Calculated properties

LAK gives the (010) surface of Al2Te3 (Cc) (12.7 Å film) an electron affinity of 3.74 eV. SOGGA gives the (100) surface of Ga3Al2Sb5 (C2) (film thickness 19.4 Å) an electron affinity of 4.15 eV. PBEsol predicts that the (11-20) surface of SnGe3Se3Te (R3m) (10.1 Å film) has an electron affinity of 4.21 eV. PBEsol gives the (100) surface of copper indium telluride (CuInTe2) (Pmn2_1) (film thickness 6.6 Å) an electron affinity of 4.42 eV. HSE06 gives the (010) surface of gadolinium fluoride (GdF3) (Pnma) (film thickness 10.4 Å) an electron affinity of 1.52 eV. HISS predicts that the (010) surface of Zn3SSe2 (Cc) (film thickness 5.9 Å) has an electron affinity of 3.18 eV. mTASK gives a sheet of Bi3Sb3S2Te7 (P1) (2 layers) (remark: doubtful) an electron affinity of 3.65 eV. HISS+SOC gives the (001) surface of Ca2GeS4 (Fddd) (film thickness 11.3 Å) an electron affinity of 3.41 eV. r2SCAN predicts that the (10-11) surface of yttrium(III) selenide (Y2Se3) (R-3c) (film thickness 11.7 Å) has an electron affinity of 3.52 eV. PBEsol predicts that the (101) surface of NaAlPo2 (I4/mcm) (film thickness 5.3 Å) has an electron affinity of 3.01 eV. optPBE-vdW gives the (11-20) surface of Cd3ZnSTe3 (R3m) (8.8 Å film) an electron affinity of 4.19 eV. r2SCAN gives the (110) surface of AgBSe2 (I-42d) (film thickness 4.0 Å) an electron affinity of 3.61 eV.